DFT results

formula, space group, system, functional, remark, result
low quartz (SiO₂), -, "Ga–H complex (Ga_Si–Hᵢ), charge -1, spin 1/2, about C1 symmetry, nucleus: O with 1 Si at 1.58 Å and 1 Ga at 1.84 Å, 1.84 Å from the atom with the most spin", r²SCAN on HSE06 geometries, this charge is never the stable one, ¹⁷O nuclear quadrupole coupling e²Qq/h -3.42 MHz; N↑ − N↓ in the atom's Voronoi cell 0.083 electrons
Ga₂O₃ (amorphous), -, "O atom (neighbours Ga at 1.87 Å (which has 4 O), Ga at 1.91 Å (4 O), Ga at 1.93 Å (5 O); 2.3 Å from the defect) at an O vacancy (charge +2; the missing O was bonded to 3 Ga; nearest metals Ga at 2.0 Å, Ga at 2.1 Å, Ga at 2.7 Å, Ga at 3.0 Å and Ga at 3.0 Å), spectrum broadened by 1 eV, photon energies calibrated using the experimental ZnO peak", r²SCAN with half a core hole, not checked against measurements; a learned potential made the glass, oxygen K-edge photoabsorption cross section at peak 1 of 3 1.37 Mb; O K-edge absorption cross section at the 2nd of 3 peaks 1.23 Mb; oxygen K-edge X-ray absorption cross section at peak 3 of 3 0.58 Mb
H₂O* + Cl* → HCl* + OH* step on the (110) surface of Mo, -, -, r²SCAN+rVV10//rev-vdW-DF2, the same calculation in rev-vdW-DF2 missed its lab check; the saddle is mainly another motion than the bond's breaking, energy barrier measured from the isolated adsorbed reactants 1.43 eV
low-density non-crystalline InGaZnO₄ (mass density 5.24 g/cm³), -, "O atom (bonded to 2 In and 2 Ga; to 1 In and 2 Ga without the defect; 2.50 Å from the defect) at interstitial H (charge -1; as H on metal; nearest metals Ga at 1.6 Å, In at 2.0 Å, Ga at 2.9 Å, Ga at 3.1 Å and Ga at 3.1 Å)", DFT (r2SCAN), "not checked against measurements; a learned potential made the glass; usually not the lowest form at this charge; without the cell's charged background, about 0.2 eV higher per unit of positive charge; with the core hole its sign may differ", initial-state O 1s binding energy relative to the average for oxygen in the defect-free film -0.33 eV; initial-state O 1s core-level shift (CLS) from the same atom's binding energy in the pristine structure -0.52 eV
Ti3B4, Immm, -, LAK, not checked against measurements, "Fermi surface area (both spin channels included) 21.5 Å⁻²; ⟨vF⟩ 4.96 ×10⁵ m/s; g(EF), electronic density of states per atom at the Fermi level 0.282 states/(eV atom)"
"a free-standing (11-20) film of 6 cation layers cut from α (corundum, R-3c) Al2O3", -, "indexed on a 4.8 × 4.8 × 13.0 Å cell, with 4 H2O taken up on each face per 36 Å² cell", r²SCAN+rVV10, not checked against measurements; some molecules are loosely bound and turn easily; sensitive to the arrangement of H, separation of cation layers 1 and 2 (layer 1 at the face with the higher vacuum level) 2.380 Å; separation of cation layers 2 and 3 (layer 1 at the face with the higher vacuum level) 2.375 Å; separation of cation layers 3 and 4 (layer 1 at the face with the higher vacuum level) 2.376 Å; separation of cation layers 4 and 5 (layer 1 at the face with the higher vacuum level) 2.375 Å; separation of cation layers 5 and 6 (layer 1 at the face with the higher vacuum level) 2.381 Å
Cu monomer on a monolayer of Pt strained pseudomorphically to Ru(0001), -, -, r²SCAN+rVV10, the added element's arrangement is assumed, "d_min(adatom–Pt) at the lowest-energy adsorption site 2.49 Å; height h at the preferred adsorption site, above the top atom of the clean surface 1.93 Å; Bader charge at the most stable site 0.37 e; adatom spin moment magnitude (Hirshfeld) at the preferred adsorption site 0.00 μB; ΔE_hcp-fcc 0.019 eV"
LaLuO₃ in its perovskite form, -, "(001) film, -1% epitaxial strain, P21/m structure", r²SCAN+rVV10, not checked against measurements, CN_eff(Lu) 6; maximum lutetium offset with respect to its site in the ideal structure 0.00 Å; maximum oxygen offset with respect to its site in the ideal structure 0.73 Å
Si, "Fd-3m, #227", "(111) CTB, in-plane biaxial strain of −2% (negative = compressive), periodic array with 35 Å spacing", HSE06 on r²SCAN geometries, not checked against measurements; a shift away from the gap comes only from the repetition, "computed BGN -0.035 eV; ΔE_VBM (E_VBM minus that of the perfect crystal) 0.029 eV; conduction-band-edge shift with respect to the defect-free crystal, ΔE_CBM 0.063 eV"
vacuum-separated ZrO₂ (011) slab containing 16 cation planes and constructed from the non-centrosymmetric orthorhombic structure (space group Pca2_1), -, "polar axis [001], no adsorbates, faces labeled by the initial (as-cut) polarization direction", r²SCAN on r²SCAN+rVV10 geometries, "not checked against measurements; the film left that phase as it relaxed, and what it became depends on the search", "surface excess energy per unit area relative to the parent crystal, averaged over both sides 1.449 J/m2; ΔE_tot w.r.t. the bulk P21/c phase 263.8 meV per cation; vacuum-level shift on going from the negatively to the positively polarised face 0.00 eV"
gaseous Rh(C5Me5)⁺, -, cation of: (pentamethylcyclopentadienyl)rhodium, ωB97M-V//ωB97X-D3(BJ), -, spin multiplicity of the ground state 2
gas-phase DEA channel TeCl(NCO) + e⁻ → TeCl + NCO⁻, -, -, PBE0-D3(BJ)//ωB97X-D3(BJ), not checked against measurements, 0 K thermochemical limit for the reaction -0.93 eV
gas-phase reaction Y(SiH3)3 → Y(SiH3)2 + SiH3, -, -, a collision-limit estimate on ωB97M-V//PBE0-D3(BJ), not checked against measurements, "maximum possible log10 k∞ at 200 °C, k∞ in s⁻¹ -9.9; maximum possible log10 k∞ at 300 °C, k∞ in s⁻¹ -5.3; maximum possible log10 k∞ at 400 °C, k∞ in s⁻¹ -2.0"
adsorbate-free W(100), -, "one impact of a neutral 25 eV He atom, incidence ⊥ surface, top-layer W 0.77 Å off the incident axis, another W 1.23 Å off it at depth 1.5 Å, slab T = 0 K, depth from the top host atom (+ below, − above)", r²SCAN molecular dynamics, "one trajectory, not a mean", kinetic energy of the projectile at t = 12.6 fs 20.24 eV; kinetic energy of the projectile at t = 14.6 fs 20.64 eV; kinetic energy of the projectile at t = 18.5 fs 1.52 eV; kinetic energy of the projectile at t = 20.1 fs 13.82 eV; kinetic energy of the projectile at t = 27.5 fs 16.64 eV; kinetic energy of the projectile at t = 31.7 fs 21.14 eV
Mg-doped polar orthorhombic Hf₀.₅Zr₀.₅O₂ (Pca2₁) with Mg on 3.12% of cation sites and charge-compensating vacancies on 1.56% of O sites, -, "biaxially strained (-3%) (111) film, single Zr₁₆Hf₁₅MgO₆₃ SQS, coherent polarization reversal, O-crossing path through Pbcm (cation planes traversed)", DFT-PBEsol, the same calculation in r2SCAN+rVV10 missed its lab check; real films switch at far lower fields, "intrinsic coercive field from max. dE/dP along the path, forward switching 14.7 MV/cm; backward intrinsic coercive field (maximum-slope estimate from the switching path) 15.1 MV/cm"
Ru at the Σ5 (001) twist grain boundary in fcc Cu, -, 1.56 solute atoms per nm², DFT-PBEsol, the same calculation in r2SCAN missed its lab check, "E_seg at the most stable site (reference: most stable site in bulk Cu, negative = bound) -0.05 eV"
atomic Cl adsorbed on Si-terminated CoSi2(111) precovered with 8.1 Cl per nm², -, lateral cell area: 1.12 nm², optB88-vdW//rev-vdW-DF2, the same calculation in rev-vdW-DF2 missed its lab check on clean surfaces; the surface itself rearranges, adsorption energy E_ads (negative = bound) -1.68 eV; coverage-induced change in adsorption energy from the clean surface (positive if weaker) 1.48 eV
Ta(NH)F₂* → Ta(NH)F* + F* on the N-terminated ε-TaN(10-11) surface, -, -, harmonic transition-state theory on RPBE//rev-vdW-DF2, an earlier saddle may be higher, "lg(k_fwd/s⁻¹) at 200 °C 5.7; lg(k_fwd/s⁻¹) at 300 °C 7.0; lg(k_fwd/s⁻¹) at 400 °C 7.9; log10 of the reverse rate coefficient in s⁻¹ per surface site at 300 °C, for unit coverages of the reacting species 3.1"
"wurtzite GaN alloyed with Zn and Ge at 8.33% and 8.33% of the cation sites, respectively", -, "fully relaxed, single Ga₄₀Zn₄Ge₄N₄₈ SQS", r²SCAN+rVV10, not checked against measurements, lattice constant a 3.179 Å; cell length c 5.181 Å
SiCl₂ on Co/Si-terminated CoSi(100), -, -, detailed balance with unit sticking on rev-vdW-DF2, this method missed its lab check on binding energies, log10(kd/s⁻¹) for desorption at 200 °C -7.8; log10(kd/s⁻¹) for desorption at 300 °C -3.5; log10(kd/s⁻¹) for desorption at 400 °C -0.5
dissociation of adsorbed C₆H₆ into adsorbed cyclo[CCHCHCHCHCH] and adsorbed H on Ir(111), -, -, harmonic transition-state theory on RPBE//rev-vdW-DF2, -, "lg(k_fwd/s⁻¹) at 200 °C 1.6; lg(k_fwd/s⁻¹) at 300 °C 3.7; lg(k_fwd/s⁻¹) at 400 °C 5.2; log10 of the reverse rate coefficient in s⁻¹ per surface site at 300 °C, for unit coverages of the reacting species 7.4; log10 of the reactive sticking coefficient at 300 °C -10.2"
Al(CH₃)₃F adsorbed on Al-terminated RuAl(100) precovered with 16.7 F per nm², -, lateral cell area: 1.07 nm², RPBE//rev-vdW-DF2, the same calculation in rev-vdW-DF2 missed its lab check on clean surfaces; the surface itself rearranges; an adsorbed state may be short-lived; the search may have missed a lower arrangement of the layer; it binds differently on the clean surface, coverage-induced change in adsorption energy from the clean surface (positive if weaker) 2.40 eV
bare (-111) surface of monoclinic HfO₂, -, "surface O atom (bonded to 2 Hf, and to Si of the adsorbate; 0.1 Å above the adsorbate-free surface's top heavy atom) beside reacted SiCl4 (split into Cl3Si (on Hf and O) and Cl (on Hf)), coverage 0.76 × 10¹⁴ cm⁻²", r²SCAN+rVV10, other products may be lower, min. O-Hf bond distance 2.19 Å; largest bonded O–Hf distance 2.27 Å; O(surface)-Si(adsorbate) bond distance 1.59 Å
TiSi, "Pnma, #62", "V_Si–C complex, C coordinated by 7 Ti and 2 Si, vacancy formation energy included, C referenced to diamond and removed Si to elemental Si", PBEsol on rescaled r²SCAN geometries, not checked against measurements, solution energy E_sol excluding zero-point energy 2.11 eV